Computed values

Rh (#225), random substitution of rhodium by aluminum, defect-to-lattice-site ratio 12.0:100, frozen ions, orientationally averaged by PBEsol + Kubo-Greenwood (remark: not checked against measurements) → ρ0 42.1 μΩ·cm, concentration-normalised residual resistivity of the defects 3.5 μΩ cm per % of sites
NiSi (#62), N atoms randomly occupying interstitial sites, defect-to-lattice-site ratio 6.2:100, frozen ions, orientationally averaged by LDA + Kubo-Greenwood on PBEsol geometries (remark: not checked against measurements; a cell changed shape, which a film might not allow) → ρ0 123 μΩ·cm, concentration-normalised residual resistivity of the defects 20 μΩ cm per % of sites
TiSi2 (#63), random distribution of titanium vacancies, Ti-site fraction 9%, overall site fraction 3.0/100, no phonons, direction-averaged by LDA + Kubo-Greenwood on PBEsol geometries (remark: not checked against measurements) → ρ0 150 μΩ·cm, concentration-normalised residual resistivity of the defects 50 μΩ cm per % of sites
CuAl2 (I4/mcm), randomly placed Al atoms on Cu sites, 11.9 per 100 lattice sites, or 36% of the Cu sites, atoms at rest, averaged over directions by PBEsol + Kubo-Greenwood (remark: not checked against measurements; the extrapolation to zero broadening is over 20% unsure) → ρ0 9.8 μΩ·cm, concentration-normalised residual resistivity of the defects 0.82 μΩ cm per % of sites
RhAl (#221), N atoms randomly occupying interstitial sites, defect-to-lattice-site ratio 2.8:100, frozen ions, orientationally averaged by PBEsol + Kubo-Greenwood (remark: not checked against measurements) → ρ0 82.0 μΩ·cm, concentration-normalised residual resistivity of the defects 29 μΩ cm per % of sites
CoSi2 (#225), random substitution of silicon by carbon, Si-site fraction 18%, overall site fraction 12.1/100, no phonons, direction-averaged by r2SCAN + Kubo-Greenwood on PBEsol geometries (remark: not checked against measurements; the true value may be far higher, owing to localization; the lattice partly rebuilt itself on relaxing; not fully relaxed) → ρ0 361 μΩ·cm, concentration-normalised residual resistivity of the defects 30 μΩ cm per % of sites
Mo5Si3 (I4/mcm), antisite disorder, long-range order parameter 0.76, where 1 is ordered and 0 random, atoms at rest, averaged over directions by PBEsol + Kubo-Greenwood (remark: not checked against measurements; may be somewhat high, as the method gives the perfect crystal a resistivity too) → ρ0 136 μΩ·cm
TaSi2 (#180), random substitution of tantalum by silicon, Ta-site fraction 17%, overall site fraction 5.8/100, no phonons, direction-averaged by r2SCAN + Kubo-Greenwood on PBEsol geometries (remark: not checked against measurements; many defects may have changed form on relaxing) → ρ0 170 μΩ·cm, concentration-normalised residual resistivity of the defects 29 μΩ cm per % of sites
HfN (#225), random substitution of nitrogen by sulfur, N-site fraction 24%, overall site fraction 12.0/100, no phonons, direction-averaged by PBEsol + Kubo-Greenwood (remark: not checked against measurements) → ρ0 45.3 μΩ·cm, concentration-normalised residual resistivity of the defects 3.8 μΩ cm per % of sites
Pd2Si (#189), random distribution of palladium vacancies, Pd-site fraction 9%, overall site fraction 5.8/100, no phonons, direction-averaged by LDA + Kubo-Greenwood on PBEsol geometries (remark: not checked against measurements; the extrapolation to zero broadening is over 20% unsure; part may come from the host's own distortion; a cell changed shape, which a film might not allow) → ρ0 42.1 μΩ·cm, concentration-normalised residual resistivity of the defects 7.2 μΩ cm per % of sites
Mo3Al (#223), random substitution of molybdenum by aluminum, Mo-site fraction 16%, overall site fraction 12.0/100, no phonons, direction-averaged by PBEsol + Kubo-Greenwood (remark: not checked against measurements) → ρ0 148 μΩ·cm, concentration-normalised residual resistivity of the defects 12 μΩ cm per % of sites
NbSi2 (P6222), randomly placed Si vacancies, 5.8 per 100 lattice sites, or 9% of the Si sites, atoms at rest, averaged over directions by LDA + Kubo-Greenwood on PBEsol geometries (remark: not checked against measurements) → ρ0 174 μΩ·cm, concentration-normalised residual resistivity of the defects 30 μΩ cm per % of sites
TaC (#225), random substitution of tantalum by titanium, Ta-site fraction 6%, overall site fraction 2.9/100, no phonons, direction-averaged by r2SCAN + Kubo-Greenwood on PBEsol geometries (remark: not checked against measurements; the extrapolation to zero broadening is over 20% unsure) → ρ0 0.94 μΩ·cm, concentration-normalised residual resistivity of the defects 0.33 μΩ cm per % of sites
WSi2 (I4/mmm), randomly placed Si vacancies, 12.2 per 100 lattice sites, or 18% of the Si sites, atoms at rest, averaged over directions by PBEsol + Kubo-Greenwood (remark: not checked against measurements; the host has few or slow carriers, so it may be off severalfold; a cell changed shape, which a film might not allow) → ρ0 185 μΩ·cm, concentration-normalised residual resistivity of the defects 15 μΩ cm per % of sites
WC (#187), random distribution of carbon vacancies, C-site fraction 12%, overall site fraction 5.9/100, no phonons, direction-averaged by r2SCAN + Kubo-Greenwood on PBEsol geometries (remark: not checked against measurements; the extrapolation to zero broadening is over 20% unsure) → ρ0 113 μΩ·cm, concentration-normalised residual resistivity of the defects 19 μΩ cm per % of sites
LiAl (#227), random substitution of lithium by aluminum, Li-site fraction 12%, overall site fraction 6.2/100, no phonons, direction-averaged by LDA + Kubo-Greenwood on PBEsol geometries (remark: not checked against measurements; over 15% unsure, as the sampled cells differ; a cell changed shape, which a film might not allow) → ρ0 71.0 μΩ·cm, concentration-normalised residual resistivity of the defects 11 μΩ cm per % of sites
Ti (#194), random substitution of titanium by aluminum, defect-to-lattice-site ratio 3.1:100, frozen ions, orientationally averaged by LDA + Kubo-Greenwood on PBEsol geometries (remark: not checked against measurements; the extrapolation to zero broadening is over 20% unsure) → ρ0 55.6 μΩ·cm, concentration-normalised residual resistivity of the defects 18 μΩ cm per % of sites
Al2Ca (#227), random distribution of aluminum vacancies, Al-site fraction 9%, overall site fraction 5.9/100, no phonons, direction-averaged by PBEsol + Kubo-Greenwood (remark: not checked against measurements) → ρ0 56.3 μΩ·cm, concentration-normalised residual resistivity of the defects 9.6 μΩ cm per % of sites
Ir (Fm-3m), randomly placed interstitial N atoms, 5.8 per 100 lattice sites, atoms at rest, averaged over directions by r2SCAN + Kubo-Greenwood on PBEsol geometries (remark: not checked against measurements) → ρ0 24.2 μΩ·cm, concentration-normalised residual resistivity of the defects 4.2 μΩ cm per % of sites
Cr3Si (#223), disorder due to antisite defects, degree of long-range order η = 0.75, 1 for perfect order, 0 for a random alloy, no lattice vibrations, isotropic average by LDA + Kubo-Greenwood on PBEsol geometries (remark: not checked against measurements) → ρ0 99.1 μΩ·cm
NiAl (#221), random substitution of nickel by aluminum, Ni-site fraction 6%, overall site fraction 2.8/100, no phonons, direction-averaged by r2SCAN + Kubo-Greenwood on PBEsol geometries (remark: not checked against measurements) → ρ0 6.6 μΩ·cm, concentration-normalised residual resistivity of the defects 2.3 μΩ cm per % of sites
Ru2Al3 (I4/mmm), randomly placed Ru atoms on Al sites, 6.0 per 100 lattice sites, or 10% of the Al sites, atoms at rest, averaged over directions by PBEsol + Kubo-Greenwood (remark: not checked against measurements; over 15% unsure, as the sampled cells differ; run without spin, though such a defect may be magnetic) → ρ0 177 μΩ·cm, concentration-normalised residual resistivity of the defects 30 μΩ cm per % of sites
Ir20Al80 in the amorphous state, prepared by melt quenching, static atoms by r2SCAN + Kubo-Greenwood on PBEsol geometries (remark: this method missed its lab check on glasses; a learned potential made the glass) → ρ_res 176 μΩ·cm
MoSi2 (#139), O atoms randomly occupying interstitial sites, defect-to-lattice-site ratio 5.8:100, frozen ions, orientationally averaged by r2SCAN + Kubo-Greenwood on PBEsol geometries (remark: not checked against measurements; over 15% unsure, as the sampled cells differ; the extrapolation to zero broadening is over 20% unsure; the cells have too few levels near the Fermi level for a sure extrapolation; the true value may be far higher, owing to localization; the host has few or slow carriers, so it may be off severalfold) → ρ0 517 μΩ·cm, concentration-normalised residual resistivity of the defects 89 μΩ cm per % of sites